Simulation summary

compound, symmetry, system, method, remark, result
two-atom system of uncharged F and Br in free space, -, "most stable electronic state found, E = 0 for the dissociated atoms", scalar-relativistic r2SCAN, not checked against measurements, interaction energy (0.15 Å apart) 10464.9 eV; interaction energy (0.2 Å apart) 6061.0 eV; interaction energy (0.25 Å apart) 3887.2 eV; interaction energy (0.3 Å apart) 2561.5 eV; interaction energy (0.35 Å apart) 1740.1 eV; interaction energy (0.4 Å apart) 1218.7 eV
the gas-phase dissociative ionization e⁻ + CF3I → CF3 + I⁺ + 2 e⁻, -, -, PBE0-D3(BJ)//ωB97X-D3(BJ), -, thermochemical threshold energy at 0 K 12.58 eV
pristine W(110), -, "reaction [C4H7O]* + MoOCl4 → Cl* + [C4H7O]MoOCl3* at a full inhibitor layer of butanal (bound by butanal → C4H7O* + ½ H2; 4.0 per nm²), 1.48 nm² surface unit cell, gas-phase pressure of 10 Pa", transition-state theory on r2SCAN+rVV10, "not checked against measurements; from a constrained structure, not a true saddle; the top may be a constrained point on the way into the layer; with estimated vibrations", log10 of the reverse rate constant in s⁻¹ (400 °C) 7.9
"4H-SiC(0001), with one H on each top Si atom", -, "reaction Mo(CO)6 → Mo(CO)5* + CO, 0.98 nm² cell", optB88-vdW//r2SCAN+rVV10, r2SCAN+rVV10 missed its lab check on barriers; on the hexagonally stacked one of this polytype's two terraces; the saddle may be that of another motion, activation barrier (from the adsorbed state) 1.50 eV; transition-state energy (relative to the separated reactants) 1.10 eV
monoclinic zirconia, "P2_1/c, monoclinic", "interstitial Fe atom, using elemental reference phases for the atomic chemical potentials", r2SCAN with HSE06 band edges, a lower state may be missing; not checked against measurements, formation energy with Fermi level in mid gap 1.45 eV; most stable charge with Fermi level in mid gap 2 e
bare Co(0001) surface, -, "reacted MoOCl4 (split into Cl2MoO (on Co) and 2 × Cl (on Co)), adsorbate coverage of 1.19 per nm²", r2SCAN on r2SCAN+rVV10 geometries, other products may be lower, work function with the adsorbate 5.13 eV
pristine (100) surface of TiN, -, "reaction Ru(EtCp)2 → C14H17Ru* + H* (by C-H scission, on the surface's metal atoms; Ru(EtCp)2 = bis(ethylcyclopentadienyl)ruthenium) at a full inhibitor layer of trimethoxy(propyl)silane (bound by Si(nPr)(OMe)3 → SiC5H13O2* + CH3O*; 1.7 per nm²), supercell area of 1.78 nm²", r2SCAN+rVV10, not checked against measurements; other bonds change too, reaction energy (from the separated reactants to the adsorbed products) 1.37 eV
extra Zn atom in OSG (SiCOH) with a CH3:Si ratio of 1:3, -, "charge state 0, averaged over cells", r2SCAN+rVV10 on r2SCAN geometries, not checked against measurements; the glass is a bond-switching model, barrier to migrate 10 Å from its lowest site 0.57 eV
"atomic O adsorbed on GaN(10-10), with one F on each top Ga and one H on each top N", -, 1.01 adsorbates per nm², r2SCAN+rVV10, not checked against measurements; a bond of the surface opens, adsorption energy (negative if bound) -2.20 eV; adsorption energy (against half a free O2 molecule) 0.63 eV
2×1-reconstructed Ge(100) with both atoms of each dimer terminated by one H apiece, -, "reaction Ge-H* + SiMe3(NMe2) → Ge-NMe2* + SiHMe3 (SiMe3(NMe2) = (dimethylamino)trimethylsilane), supercell area of 1.28 nm²", HSE06-D3(BJ)//r2SCAN+rVV10, r2SCAN+rVV10 missed its lab check on barriers, activation barrier (from the adsorbed state) 1.57 eV; transition-state energy (relative to the separated reactants) 0.98 eV
SiClI2(ads) → SiI2(ads) + Cl(ads) on Si-terminated NiSi2(111), -, -, r2SCAN+rVV10//rev-vdW-DF2, the same calculation in rev-vdW-DF2 missed its lab check; a reactant or product has no intact minimum, activation barrier from the adsorbed reactant 0.88 eV
amorphous InZnO_x (In/Zn = 2/1), -, "In atom (bonded to 6 O at 2.09 to 2.41 Å), quenched sample no. 2, free of defects", HSE06 on r2SCAN geometries, "such values missed their lab check, which had only other elements; a learned potential made the glass", quadrupole coupling C_Q of ¹¹⁵In -323 MHz
α-cristobalite SiO2(101) with 2.4 OSiMe3 and 2.4 OH per nm², -, "C atom (in C3H6O2; bonded to 2 O and C, and to C of the surface) of reacted EtCOOH (turned into C4H9O2 (with CH3 from the slab, on Si)), coverage 0.61 per nm²", HSE06 ΔSCF on r2SCAN+rVV10 geometries, "its lab check passed, but had no case like this; one of several forms of this termination; other products may be lower", "core-level C 1s binding energy (from the vacuum level of the adsorbate-free surface, calibrated to one measured line) 292.70 eV"
amorphous Al2O3 with 7.2 OH per nm², -, "MoCl5 adsorbed on a full inhibitor layer of methanethiol (bound by MeSH + OH* → CH3S* + H2O; 4.5 per nm²), 1.11 nm² cell", optB88-vdW//r2SCAN+rVV10, not checked against measurements; one patch of a glass that a learned potential made; the slab has a lower form, molecular adsorption energy (negative if bound) -1.64 eV
gas-phase reaction Cu(dmap)2 + H2O → Cu(OH)(dmap) + Hdmap, -, dmap: 1-dimethylamino-2-propoxo, ωB97M-V//PBE0-D3(BJ), not checked against measurements, reaction enthalpy at 298 K 90.9 kJ/mol; Gibbs energy of reaction at 298 K and 1 bar 70 kJ/mol; Gibbs energy of reaction at 500 K and 1 bar 56 kJ/mol; Gibbs energy of reaction at 700 K and 1 bar 41 kJ/mol
insertion SiHCl3(g) + SiH2(g) → SiH3SiCl3(g), -, -, ωB97X-D3(BJ), -, Si-H distance (reacting bond in the first reactant) 1.47 Å; Si-H Mayer bond order (reacting bond in the first reactant) 0.94; Hirshfeld charge on the Si in the first reactant 0.35 e
"hydroxylated MgO(111), with 13.1 bridging OH per nm²", -, "band of the bend of OH bonded to three Mg (the lower in wavenumber of 2 such; 2 modes per cell) at the reacting site after the step O-H* + HfCl4 → O-HfCl3* + HCl, simulation cell of 0.9 nm²", DFT-PBEsol, "such values missed their lab check in r2SCAN+rVV10; the product may have lower forms; less sure, as it couples to atoms that were held", harmonic wavenumber (intensity-weighted mean) 695 cm-1
amorphous Ga-Zn oxide (Ga:Zn = 1:5), -, "Ga atom (bonded to 4 O; 3.92 Å from the defect) at interstitial H (charge -1; as H on metal; nearest metals Zn at 1.6 Å, Zn at 2.7 Å, Zn at 2.8 Å, Zn at 3.0 Å and Zn at 3.2 Å)", DFT-r2SCAN, "not checked against measurements; a learned potential made the glass; usually not the lowest form at this charge; includes a lasting rearrangement of the glass; without the cell's charged background, about 0.2 eV higher per unit of positive charge; with the core hole its sign may differ", initial-state Ga 1s binding-energy shift (relative to its element's mean in the defect-free film) 0.06 eV; initial-state Ga 1s binding-energy shift (relative to the same atom without the defect) -0.09 eV
β-Si3N4, P63/m, "N on Si's site, charge +2, spin 1/2, about Cs symmetry, nucleus: N with 2 Si at 1.72 Å, with the most spin", DFT-HSE06, -, net p spin on the atom (in its PAW sphere) 0.512 electrons
two-atom system of uncharged Ne and Lu in free space, -, "lowest electronic state found, classical scattering, repulsive part of the potential, Lu projectile on a stationary Ne target, lab-frame energy", scalar-relativistic r2SCAN, not checked against measurements, nuclear stopping cross section (at 967 eV) 582 eV Å²; nuclear stopping cross section (at 2901 eV) 1030 eV Å²; nuclear stopping cross section (at 9670 eV) 1800 eV Å²; nuclear stopping cross section (at 29011 eV) 2690 eV Å²
polar o-phase (Pca21) HfO2 (111) film with 5 layers of metal ions and vacuum on both sides, -, "polar axis: c, positive face: 1 × (O → N) per cell, negative face: 1 × (O → F) per cell, cell area: 45 Å²", r2SCAN+rVV10, not checked against measurements, mean bond length of F bound to 2 cations (at the polarization's negative face) 2.16 Å; mean Bader charge of F bound to 2 cations (at the polarization's negative face) -0.77 e; mean bond length of O bound to 2 cations (at the polarization's negative face) 1.99 Å; mean Bader charge of O bound to 2 cations (at the polarization's negative face) -1.26 e; mean bond length of O bound to 3 cations (at the polarization's negative face) 2.14 Å; mean Bader charge of O bound to 3 cations (at the polarization's negative face) -1.33 e
(111)-oriented polar orthorhombic Hf0.5Zr0.5O2 (space group Pca2_1) between short-circuited (0001)-oriented ruthenium electrodes, -, "6 cation planes thick, ordered alloy, hcp Ru strained to fit the film, abrupt single-domain model, polarization counted from cubic fluorite, with 1/4 O removed for each outermost cation at its top interface", PBEsol with a finer k-mesh on r2SCAN+rVV10 geometries, not checked against measurements, energy difference between the polarities (polarized up minus down) 0.10 J/m²
Pca2₁ Hf0.5Zr0.5O2 with Sc on 6.25% and W on 3.12% of the cation sites, -, "fully relaxed, single Zr15Hf14Sc2WO64 SQS", DFT-r2SCAN, not checked against measurements, mean optical permittivity 4.94
gaseous SiCl2I2, -, 10 Pa in 100 Pa of N2, unimolecular rate theory on ωB97M-V//PBE0-D3(BJ), this method missed its lab check on main-group rates, log10 of an upper bound on the total one-step unimolecular decomposition rate in s⁻¹ (100 °C) -23.1; log10 of an upper bound on the total one-step unimolecular decomposition rate in s⁻¹ (200 °C) -15.2; log10 of an upper bound on the total one-step unimolecular decomposition rate in s⁻¹ (300 °C) -10.3; log10 of an upper bound on the total one-step unimolecular decomposition rate in s⁻¹ (400 °C) -6.9; temperature at which an upper bound on the total one-step unimolecular decomposition rate reaches 0.01 s⁻¹ 640 °C
gas-phase conversion of ZrCl4 to Zr(SiH3)Cl3 via silylation by Si2H6 with release of SiH3Cl, -, -, CCSD(T)//ωB97X-D3(BJ), not checked against measurements, reaction enthalpy at 298 K 111.3 kJ/mol
polar o-phase (Pca21) HfO2 (100) film with 6 layers of metal ions and vacuum on both sides, -, "polar axis c, 1×2 cell, bare, doped with 1 Si for Hf per 51 Å² cell, dopants in the second cation layer", one-shot HSE06 on r2SCAN+rVV10 orbitals and geometries, not checked against measurements; the doped film is only metastable, solution energy (taking up α-cristobalite and giving off monoclinic HfO2) 0.479 eV per Si
gas-phase dissociation SiCl2(NEt2) → SiCl(NEt2) + Cl, -, -, B2GP-PLYP-D3(BJ)//ωB97X-D3(BJ), not checked against measurements, bond dissociation energy at 0 K 2.68 eV
cubic In2RuLi, "Fm-3m, cubic", "no grain boundaries, completely diffuse surface scattering, orientation average", r2SCAN + a Boltzmann size-effect model, not checked against measurements; its bulk resistivity comes from a calculation that missed its lab check, square-wire resistivity at 295 K (5 nm wide) 30.5 μΩ cm; square-wire resistivity at 295 K (10 nm wide) 20.7 μΩ cm; square-wire resistivity at 295 K (20 nm wide) 15.8 μΩ cm; square-wire resistivity at 295 K (50 nm wide) 12.9 μΩ cm
reaction Ru(Me-amd)2(CO)* → Ru(Me-amd)2* + CO* on Ru(10-15), -, "Me-amd: N,N'-dimethylacetamidinate", rev-vdW-DF2, this method missed its lab check; an earlier saddle may be higher; the top lies below the separated reactants or products, activation barrier from the adsorbed reactant -0.01 eV
hexagonal hafnium, "P6_3/mmc, hexagonal", "interstitial H (H_i) diffusion, tunneling neglected, fastest direction, almost isotropic, at 1 bar H2, assuming a dilute solution and no compound formation", r2SCAN+rVV10 + harmonic transition-state theory on rescaled r2SCAN geometries and vibrations, "the same calculation in r2SCAN missed its lab check on activation energies; beyond the dilute limit, so only a formal value", log10 of the permeability in atoms/(m s) (100 °C) 18.5; log10 of the permeability in atoms/(m s) (400 °C) 19.0; log10 of the permeability in atoms/(m s) (800 °C) 19.2
bcc W(110) / one sheet of h-BN / bcc W(110) junction, -, "bottom-up order, 7:9:7 commensurate surface cells, strain magnitude ≤ 1.6%, twist of 6° then 6° between successive close-packed rows, sheet zigzag rows taken as its close-packed rows", LAK + Landauer transport, the same calculation in r2SCAN missed its lab check on sharp joins of pure metals; an idealized interface; a layer is distorted or partly rebuilt, specific resistance 9.75 fΩ m²; mean electron reflection probability 87.4 %; Landauer conductance per area 0.08965 ×10¹⁵ S/m²
nucleophilic cleavage by F⁻ of the Si–N bond in the Si(NH2)3-NH2 cluster model of Si3N4 in aqueous media, -, "3 additional explicit water molecules, 1 M etchant, associative mechanism", LC-ωPBE-D3(BJ)/SMD//B3LYP-D4, this method missed its lab check; ωB97M-V's Si-N barriers are far below those from measured etch rates, "Gibbs energy barrier at 25 °C (largest rise from the reactants or any minimum reached first) 80.7 kJ/mol; log10 of the Eyring rate per bond in s⁻¹ (25 °C, 1 mol/L of etchant) -1.3"